Calculated properties

[optB88-vdW//rev-vdW-DF2] the reaction CCHCHCHC* → CCHCCHC* + H* on Ru(0001) (remark: not checked against measurements): surface reaction energy ΔE, each adsorbate in its own cell = 0.70 eV
[rev-vdW-DF2] surface reaction H₂O_ads → OH_ads + H_ads on single-crystal Mo(110) (remark: not checked against measurements): surface reaction energy ΔE, each adsorbate in its own cell = -1.43 eV